Calculated properties

crystal, space group, method, result
Na2BaPbCl6, R3, r2SCAN+rVV10, minimum sodium–chlorine bond distance d_min 2.70 Å; minimum lead–chlorine bond distance d_min 2.89 Å; minimum barium–chlorine bond distance d_min 3.04 Å
Ba2Co2P2N, C2/m, r2SCAN meta-GGA, magnitude of C_Q(N) 0.588 MHz; maximum nitrogen nuclear quadrupole resonance (NQR) frequency 0.580 MHz
Ti4Mo3, Cm, r2SCAN meta-GGA, minimum titanium–molybdenum bond distance d_min 2.58 Å; nearest-neighbour spacing d(Mo–Mo) 2.64 Å
Cu2MnGaS4, I-42m, r2SCAN meta-GGA, ⟨q_Bader⟩(Cu) 0.60 e; ⟨q_Bader⟩(Mn) 1.23 e; ⟨q_Bader⟩(Ga) 1.30 e; ⟨q_Bader⟩(S) -0.93 e